At the PET-MAD-S 1.6 (machine-learned potential) level, Cd4ZnS5 (space group No. 160) ((0001)-plane biaxial strain: +2.4%, cell clamped out of plane) shows an E_strain of 11.48 meV/atom and an average in-plane stress (tensile positive) of 3.016 GPa.